First-principles data

Q: What does rev-vdW-DF2//r2SCAN+rVV10 give for the etch step Cl2(g) → 2 Cl (each on 1 Ti) (Cl2 breaking its Cl-Cl bond) on bare C54-TiSi2(001) (1.57 nm² cell) (remark: not checked against measurements; the surface is metastable, as it has a lower form)?
A: The reaction energy from the separated reactants to the product is -5.64 eV.

Q: What does ωB97M-V//r2SCAN+rVV10 give for the etch step (*Si)SiCl3 + Cl2(g) → *SiCl + SiCl4(g) (Cl2 breaking the last Si-Si back bond; once the site has reacted with 2 HCl) on Si(111) with one H bonded to every outermost Si atom (in-plane supercell area: 1.15 nm2) (remark: not checked against measurements)?
A: The overall reaction energy, separated reactants to separated products is -3.40 eV.

Task: estimate the rev-vdW-DF2//r2SCAN+rVV10 result for the reaction Ru(EtCp)2 → C14H17Ru* + H* (by C-H scission, and then H2O leaves to the gas; Ru(EtCp)2 = bis(ethylcyclopentadienyl)ruthenium) at a full inhibitor layer of acetylacetone (enol) (bound by Hacac + OH* → C5H7O2* + H2O; 2.8 per nm²), less one molecule per cell, on Co native oxide surface model: wurtzite CoO(0001), 5.7 OH/nm², all bridging (1.40 nm² periodic slab model) (remark: not checked against measurements; this method nearly closes the oxide's gap).
Answer: energy of the adsorbed products relative to the separated reactants 0.39 eV and overall reaction energy, separated reactants to separated products 1.07 eV

Task: estimate the optB88-vdW//rev-vdW-DF2 result for the CHCHCHCHCHCC + O → CCHCHCHCHCC + OH reaction with all species adsorbed on Mo(110) (remark: not checked against measurements).
Answer: ΔE of reaction with adsorbates at infinite separation 0.77 eV

Q: What does optB88-vdW//rev-vdW-DF2 give for the reaction Si2* → 2 Si* on Co/Si-terminated CoSi(100) (remark: not checked against measurements)?
A: The ΔE of reaction with adsorbates at infinite separation is 0.29 eV.

Q: What does rev-vdW-DF2 give for the elementary step *SiI3OC(CH3)(CHC(CH3)(O)) → *SiI2OC(CH3)(CHC(CH3)(O)) + *I over Ru/Si-terminated RuSi(110) (CsCl type) (remark: not checked against measurements; a lower, chelated state may have been missed)?
A: The ΔE of reaction with adsorbates at infinite separation is -1.85 eV.

Task: estimate the PBE0-D3(BJ) on r2SCAN+rVV10 geometries result for the reaction Si-O + HF → Si-F + H-O of one molecule with one Si-O bond in SiOₓ glass (x = 1.5, simulated as Si44O66) (one reaction site chosen for its low-lying saddle point, scissile bond 1.65 Å, target Si with a first shell of 3 O and 1 Si, leaving O shared by 2 Si at an angle of 136°) (remark: the same calculation in r2SCAN+rVV10 missed its lab check on reaction energies; the glass is a bond-switching model).
Answer: ΔrE relative to the infinitely separated molecule and glass, negative if exoergic -0.16 eV

Q: What does rev-vdW-DF2//r2SCAN+rVV10 give for the reaction toluidine → C7H8N* + H* (by C-H scission, on the surface's metal atoms; toluidine = p-toluidine) on bare TiN(100) (1.16 nm² cell) (remark: not checked against measurements)?
A: The ΔEr for forming the adsorbed products from the non-interacting reactants, with the surface annealed is -0.25 eV.

Q: What does rev-vdW-DF2 give for Al(CH3)2Cl* + TaBr5* → Al(CH3)2BrCl* + TaBr4* on Al3Ta(110) (Al termination) (remark: this method puts whole depositions too far uphill)?
A: The ΔE of reaction with adsorbates at infinite separation is -0.90 eV.

Task: estimate the optB88-vdW//rev-vdW-DF2 result for the CHCHCCHO + O → CHCHCCO + OH reaction with all species adsorbed on Ir(111) (remark: not checked against measurements).
Answer: ΔE of reaction with adsorbates at infinite separation 0.18 eV

Task: estimate the rev-vdW-DF2//r2SCAN+rVV10 result for the reaction C2H3O2* + H2O → AcOH + OH* at a full inhibitor layer of acetic acid (bound by AcOH → C2H3O2* + ½ H2; 7.4 per nm²) on bare W(110) surface (1.48 nm² periodic slab model) (remark: r2SCAN+rVV10 missed its lab check on layers' densities and losses).
Answer: energy of the adsorbed products relative to the separated reactants 1.00 eV, overall reaction energy, separated reactants to separated products 0.99 eV, overall reaction energy, separated reactants to separated products (annealed surface) 0.55 eV and reaction energy for desorption of the gaseous product -0.01 eV

Q: What does RPBE//rev-vdW-DF2 give for MoNF3* → MoF3* + N* on the Mo/N-terminated β-Mo2N(001) surface (remark: this method puts whole depositions too far uphill)?
A: The ΔE of reaction with adsorbates at infinite separation is 0.56 eV.

Q: What does rev-vdW-DF2 give for the reaction cyclo[CH2CH2CH2CHCH2CH2CHCH]* → cod* + H* on Rh(111) (cod: 1,5-cyclooctadiene) (remark: not checked against measurements)?
A: The ΔE of reaction with adsorbates at infinite separation is -0.30 eV.

Q: What does ωB97M-V//r2SCAN+rVV10 give for the reaction O-H* + Ru(tmm)(CO)3 → O-Ru(CO)3(tmm·H)* (Ru(tmm)(CO)3 = tricarbonyl(trimethylenemethane)ruthenium) at a full inhibitor layer of (dimethylamino)trimethylsilane (bound by SiMe3(NMe2) + H* → SiC3H9* + C2H7N; 2.0 per nm²) on β-Si3N4(0001) surface terminated with 6.0 OH nm⁻² and 6.0 NH nm⁻² (1.50 nm² periodic slab model) (remark: not checked against measurements; the slab has a lower form)?
A: The energy of the adsorbed products relative to the separated reactants is 1.35 eV.

Task: estimate the r2SCAN on r2SCAN+rVV10 geometries result for the reaction Si-O + H2 → Si-H + H-O of one molecule with one Si-O bond in borophosphosilicate glass with three B and two P to 14 Si (modelled as Si28B6P4O75) (at one 1.62 Å bond picked for a low product, with the attacked Si bonded to 4 O, and the leaving O to 1 B and 1 Si at an angle of 121° to the bond) (remark: the same calculation in r2SCAN+rVV10 missed its lab check on reaction energies; the glass is a bond-switching model; other bonds change too; includes a lasting rearrangement of the glass).
Answer: ΔrE relative to the infinitely separated molecule and glass, negative if exoergic 0.61 eV

Task: estimate the RPBE//rev-vdW-DF2 result for CH2OH* → HCHO* + H* on the Si-terminated Mo5Si3(110) surface (remark: not checked against measurements).
Answer: ΔE of reaction with adsorbates at infinite separation -0.83 eV

Q: What does ωB97M-V//r2SCAN+rVV10 give for the reaction [C4H7O2]* + HfCl4 → Cl* + [C4H7O2]HfCl3 at a full inhibitor layer of butanoic acid (bound by nPrCOOH + OH* → C4H7O2* + H2O; 3.4 per nm²), less one molecule per cell, on amorphous SiO2 film surface with an areal OH density of 4.1/nm² (1.45 nm² periodic slab model) (remark: not checked against measurements; one patch of a glass that a learned potential made; the slab has a lower form)?
A: The energy of the adsorbed products relative to the separated reactants is -0.40 eV.

Q: What does HSE06-D3(BJ)//r2SCAN+rVV10 give for the reaction O-H* + (O)2Hf(NMe2)2* → (O)3Hf(NMe2)* + HNMe2 (later ligand exchange; following O-H* + Hf(NMe2)4 → O-Hf(NMe2)3* + HNMe2 and then O-H* + O-Hf(NMe2)3* → (O)2Hf(NMe2)2* + HNMe2; the grafted Hf is bonded to four O of the surface) on hydroxylated monoclinic-phase HfO2 (-111), OH site density 2.3 per nm² terminal plus 2.3 per nm² bridging (1.31 nm² simulation cell) (remark: not checked against measurements; the initial surface has a lower form)?
A: The E_rxn to the isolated products, best site sampled is 1.04 eV.

Task: estimate the optB88-vdW//rev-vdW-DF2 result for loss of a C atom from CNH* to the Al/Ni-terminated NiAl(110) surface, leaving NH* + C* (remark: not checked against measurements).
Answer: ΔE of reaction with adsorbates at infinite separation -0.42 eV

Q: What does RPBE//rev-vdW-DF2 give for the elementary step Ru(CO)4* → Ru(CO)3* + CO* on Ru(0001) at an O precoverage of 7.9 nm⁻² (periodic surface cell of 1.02 square nanometres) (remark: this method puts whole depositions too far uphill)?
A: The ΔE of reaction with adsorbates at infinite separation is -0.37 eV.

Q: What does r2SCAN+rVV10 give for the reaction [C6H6N]* + Hf(NMe2)4 → NMe2* + [C6H6N]Hf(NMe2)3 (Hf(NMe2)4 = tetrakis(dimethylamido)hafnium) at a full inhibitor layer of aniline (bound by aniline + OH* → C6H6N* + H2O; 4.2 per nm²), less one molecule per cell, on Cu2O(100) with a bridging OH density of 5.6 nm⁻², as a model of the native oxide on Cu (1.43 nm² periodic slab model) (remark: not checked against measurements; the separated products may be too high)?
A: The overall reaction energy, separated reactants to separated products is 1.20 eV.

Task: estimate the r2SCAN+rVV10 result for the reaction Si-H + HCl → Si-Cl + H2 of one molecule with one Si-H bond in hydrogenated a-SiC containing 42 atom % H (Si40C44H60 supercell) (single 1.48 Å bond chosen as typical, d(Si–H) = 1.48 Å and d(Si–C) = 1.92, 1.93, 2.03 Å at the attacked Si, leaving H coordinated to 1 Si) (remark: this method missed its lab check on reaction energies; the glass is a bond-switching model).
Answer: reaction energy (relative to the gas-phase molecule and pristine glass, by-product in the gas phase, negative if exothermic) -0.14 eV

Q: What does r2SCAN+rVV10//rev-vdW-DF2 give for the reaction Co(iPr-amd)* + H* → Co* + HiPr-amd* on Co(0001) (HiPr-amd: N,N'-diisopropylacetamidine, iPr-amd: N,N'-diisopropylacetamidinate) (remark: this method puts whole depositions too far uphill)?
A: The ΔE of reaction with adsorbates at infinite separation is 0.77 eV.

Q: What does RPBE//rev-vdW-DF2 give for H atom transfer from adsorbed SiHCl to the Si-terminated (112) surface of tetragonal WSi2, leaving SiCl* (remark: not checked against measurements)?
A: The ΔE of reaction with adsorbates at infinite separation is -0.23 eV.

Q: What does rev-vdW-DF2 give for CH3CHCH3* → CH3CCH3* + H* on the Al-terminated Al3Ti(110) surface (remark: not checked against measurements)?
A: The ΔE of reaction with adsorbates at infinite separation is 0.44 eV.

Task: estimate the ωB97M-V//r2SCAN+rVV10 result for the reaction BH3(g) → BH2* + H* (dissociative adsorption) at two neighbouring top atoms (bare Si and bare Si) on otherwise H-covered 4H-SiC(0001) (0.98 nm² cell) (remark: not checked against measurements; its electronic state is in doubt).
Answer: reaction energy relative to the separated reactants -3.29 eV

Task: estimate the r2SCAN+rVV10 result for the reaction Al-O + H2S → Al-SH + H-O of one molecule with one Al-O bond in amorphous Al2O3 (at one 1.77 Å bond picked for a low transition state, with the attacked Al bonded to 4 O, and the leaving O to 3 Al at angles of 91° and 138° to the bond) (remark: this method missed its lab check on reaction energies; a learned potential made the glass; other bonds change too; the search is unsure in glasses with a metal; the attacked bond doesn't fully break).
Answer: ΔrE relative to the infinitely separated molecule and glass, negative if exoergic 0.42 eV

Q: What does rev-vdW-DF2 on r2SCAN+rVV10 geometries give for the reaction In-O + H2O → In-OH + H-O of one molecule with one In-O bond in a-InGaZnO4 (averaged over 3 representative bonds) (remark: the same calculation in r2SCAN+rVV10 missed its lab check on reaction energies; a learned potential made the glass; the search is unsure in glasses with a metal; at some sites the attacked bond doesn't fully break; at some sites the search may have missed a lower form)?
A: The ΔrE relative to the infinitely separated molecule and glass, negative if exoergic is 0.97 eV.

Q: What does RPBE//rev-vdW-DF2 give for the surface reaction CH3CH2CH3* → CH3CHCH3* + H* on the Al-terminated γ-TiAl(110) surface (remark: not checked against measurements)?
A: The ΔE of reaction with adsorbates at infinite separation is 0.51 eV.

Q: What does rev-vdW-DF2 give for SiH2I2* → SiHI2* + H* on the Si-terminated Mo3Si(110) surface (remark: not checked against measurements)?
A: The ΔE of reaction with adsorbates at infinite separation is -0.21 eV.

Q: What does r2SCAN+rVV10//rev-vdW-DF2 give for CH3C(O)2CHC(CH3)O* → acac* + O* on the Cu(111) surface (acac: acetylacetonate) (remark: not checked against measurements)?
A: The ΔE of reaction with adsorbates at infinite separation is -0.27 eV.

Task: estimate the optB88-vdW//rev-vdW-DF2 result for CH3OH* → CH2OH* + H* on the Si-terminated NbSi2(10-12) surface (remark: not checked against measurements).
Answer: ΔE of reaction with adsorbates at infinite separation -0.35 eV